Computed values

formula; symmetry; functional; maximum local moment m_max [μ_B]; magnetization [T]; energy change from FM to the most stable non-FM ordering [meV per magnetic atom]
CuNaNi₃O₈; R3̄m, rhombohedral; r2SCAN+U; 1.01; 0.00; -33